hybrid DFT (HSE06) run on corundum (Al2O3), defect pair of an O vacancy and Al-site Hf, charge -1, spin 1, about C1 symmetry, nucleus: O with 4 Al at 1.86 to 1.98 Å, 3.23 Å from the atom with the most spin (remark: the ground state is unsure) finished: ¹⁷O A-tensor eigenvalue of smallest magnitude = -30.5 MHz, oxygen-17 hyperfine interaction tensor eigenvalue with the middle absolute value = -30.7 MHz, oxygen-17 hyperfine interaction tensor eigenvalue farthest from zero = -38.8 MHz, core correction A_1c to the ¹⁷O Fermi-contact hyperfine coupling = 1.52 MHz
hybrid DFT (HSE06) run on m-HfO2, defect pair of H in an interstitial position and Hf-site Sc, charge +1, spin 1/2, about C1 symmetry, nucleus: O with 3 Hf at 2.05 to 2.13 Å, 2.72 Å from the atom with the most spin finished: ¹⁷O A-tensor eigenvalue of smallest magnitude = 1.77 MHz, oxygen-17 hyperfine interaction tensor eigenvalue with the middle absolute value = 2.12 MHz, oxygen-17 hyperfine interaction tensor eigenvalue farthest from zero = -18.8 MHz, core correction A_1c to the ¹⁷O Fermi-contact hyperfine coupling = 5.73 MHz
hybrid DFT (HSE06) run on m-ZrO2, Zr-site Sc, charge +1, spin 1, about C1 symmetry, nucleus: O with 3 Zr at 2.06 to 2.14 Å, 2.73 Å from the atom with the most spin (remark: a lower, rearranged state exists) finished: ¹⁷O A-tensor eigenvalue of smallest magnitude = 0.96 MHz, oxygen-17 hyperfine interaction tensor eigenvalue with the middle absolute value = 1.18 MHz, oxygen-17 hyperfine interaction tensor eigenvalue farthest from zero = -8.80 MHz, core correction A_1c to the ¹⁷O Fermi-contact hyperfine coupling = 2.69 MHz